Calculated properties

WFe (space group Cmmm, orthorhombic), -3.6% biaxial strain in the (001) plane, other dimensions held; WC; density of states within about 0.4 eV of the Fermi level 0.801 states/eV per atom; largest spin moment on one atom 1.753 μB
VNb₂TaO₈ (space group P2/m, monoclinic), -1% biaxial strain in the (100) plane; GGA-PBE (remark: doubtful); density of states within about 0.4 eV of the Fermi level 0.447 states/eV per atom; spin polarisation near the Fermi level 34.10 %
CoPt₃Si₈ (space group Cmmm, orthorhombic); GGA-PBE; density of states within about 0.4 eV of the Fermi level 0.203 states/eV per atom
ordered Ta₀.₅Nb₀.₅WO₄ (space group Cmmm, orthorhombic); DFT-LDA; density of states within about 0.4 eV of the Fermi level 0.370 states/eV per atom
Ti3B2Si (space group P63/mmc); r²SCAN; density of states within about 0.4 eV of the Fermi level 0.526 states/eV per atom
MnFe₂PdNi₁₂ (space group R3̄m, rhombohedral); optB88-vdW; density of states within about 0.4 eV of the Fermi level 1.088 states/eV per atom; spin polarisation near the Fermi level -40.52 %; largest spin moment on one atom 3.024 μB
GeBi₂Ga₂Te₇ (space group P3m1, trigonal), at 1.5 GPa; rev-vdW-DF2 (remark: doubtful: the average over energy may be far from the value at the Fermi level itself, and can even change the other way); density of states within about 0.4 eV of the Fermi level 0.374 states/eV per atom
TiNbVN₃ (space group P6̄m2, hexagonal), P-6m2 order with 14% unlike pairs; MS2; density of states within about 0.4 eV of the Fermi level 0.452 states/eV per atom
TiNi₄As₂ (space group P4₂/mnm, tetragonal), +3% uniaxial strain along [110]; revPBE; density of states within about 0.4 eV of the Fermi level 0.825 states/eV per atom
RuCoNiGe₆ (space group C2/m, monoclinic); GGA-PBEsol; density of states within about 0.4 eV of the Fermi level 0.451 states/eV per atom; energy relative to the Imm2 order 0.182 meV/atom
AuPdSn₂ (space group P3̄1m, trigonal); LAK (remark: doubtful); density of states within about 0.4 eV of the Fermi level 0.310 states/eV per atom
bilayer strontium ruthenate (space group I4/mmm, tetragonal), +1% uniaxial strain along [100]; GGA-PBE; density of states within about 0.4 eV of the Fermi level 0.383 states/eV per atom; spin polarisation near the Fermi level -28.70 %; largest spin moment on one atom 1.083 μB; uniaxial stress, positive in tension 2.374 GPa
TiV₂NbO₈ (space group Cmmm, orthorhombic); r2SCAN+D3(BJ); density of states within about 0.4 eV of the Fermi level 0.298 states/eV per atom; spin polarisation near the Fermi level 99.01 %; largest spin moment on one atom 1.143 μB
Cu2ScAl3O8 (space group R-3m); GGA-PBEsol (remark: doubtful); density of states within about 0.4 eV of the Fermi level 0.450 states/eV per atom; spin polarisation near the Fermi level -72.66 %
ordered W₀.₅Mo₀.₅Te₂ (space group Pmn2₁, orthorhombic), +0.5% biaxial strain in the (001) plane; optB88-vdW; density of states within about 0.4 eV of the Fermi level 0.326 states/eV per atom
C14 NbFe₂, no spin; DFT-LDA; density of states within about 0.4 eV of the Fermi level 1.500 states/eV per atom